Simulation summary

crystal; functional; remark; result
P-4m2 Ga2AsP(001) [zincblende (100)] on Cmc21 Cs2S3(010); r²SCAN+rVV10; -; "work of separation 0.566 J m-2; shortest film–substrate distance 2.36 Å; interfacial dipole shift 2.37 eV"
Im-3m Li(110) on P4/mmm MnPt(101), fit 3; r²SCAN+rVV10; -; "work of separation 2.30 J m-2; shortest film–substrate distance 2.56 Å; contact potential difference Φ(film) − Φ(substrate) -1.77 eV"
α-Ga(111)/2H delafossite AgAlO2(10-10) junction; r²SCAN+rVV10; this method failed a lab check: work of separation; work of separation 1.11 J m-2
Fm-3m Al(100) on Pm-3m TbZn(100); r²SCAN+rVV10; -; "work of separation 2.44 J m-2; shortest film–substrate distance 2.87 Å; contact potential difference Φ(film) − Φ(substrate) 1.12 eV"
orthorhombic BaZnOS(011)/cubic GaAs(111)A junction, lattice match 3; r²SCAN+rVV10; -; "work of separation 0.851 J m-2; shortest film–substrate distance 1.98 Å; interfacial dipole shift -1.22 eV"
tetragonal YSi2(001)/perovskite Ti3AlN(100) junction; r²SCAN+rVV10; -; "work of separation 3.56 J m-2; shortest film–substrate distance 2.61 Å; contact potential difference Φ(film) − Φ(substrate) 0.870 eV"
stannite-type Cu2CdSnTe4(101)/tetragonal SnO2(110) junction; r²SCAN+rVV10; -; "work of separation 1.16 J m-2; shortest film–substrate distance 1.99 Å; interfacial dipole shift -1.08 eV"
orthorhombic Sb2S3(100)/cubic CdTe(110) junction; r²SCAN+rVV10; -; "work of separation 0.206 J m-2; shortest film–substrate distance 2.87 Å; interfacial dipole shift -0.109 eV"
orthorhombic Ag2BaSnSe4(001)/α-B6O(01-12) junction; r²SCAN+rVV10; -; "work of separation 1.76 J m-2; shortest film–substrate distance 2.10 Å; interfacial dipole shift -0.323 eV"
Pn-3m Cu2O(110) on Pnma Sr3SiO(001), fit 2; r²SCAN+rVV10; -; "work of separation 2.48 J m-2; shortest film–substrate distance 2.00 Å; interfacial dipole shift 1.36 eV"
trigonal SiTe2(10-10)/α-W(111) junction; r²SCAN+rVV10; -; "work of separation 3.08 J m-2; shortest film–substrate distance 2.48 Å; contact potential difference Φ(film) − Φ(substrate) 0.467 eV"
Ti2N(111) covered by Cr(110); r²SCAN+rVV10; -; "work of separation 3.44 J m-2; work of adhesion (capped at twice the metal surface energy) 3.44 J m-2; θc 84.5 °; equilibrium interface separation deq 2.02 Å"
wurtz-stannite Cu2MgSiSe4(110)/monoclinic HfO2(10-1) junction; r²SCAN+rVV10; -; "work of separation 0.835 J m-2; shortest film–substrate distance 1.97 Å; interfacial dipole shift 0.871 eV"
rhombohedral LaSb5O12(10-14)/cubic CdS(110) junction; r²SCAN+rVV10; -; "work of separation 0.798 J m-2; shortest film–substrate distance 1.66 Å; interfacial dipole shift -0.572 eV"
hexagonal MoP(10-11)/hexagonal NbB2(10-11) junction; r²SCAN+rVV10; -; "work of separation 3.66 J m-2; shortest film–substrate distance 2.15 Å; contact potential difference Φ(film) − Φ(substrate) 0.188 eV"
rhombohedral CdCN2(01-12)/cubic Ar(100) junction; r²SCAN+rVV10; -; "work of separation 0.127 J m-2; shortest film–substrate distance 3.36 Å; interfacial dipole shift 0.238 eV"